rMS-RPBEl run on Cu1 Li3 in No. 225 finished: formation enthalpy = 0.0 eV/atom
DFT (PBEsol) run on Bi1 Mg2 Na3 O6 in No. 12 finished: Debye temperature from elastic constants = 515.1 K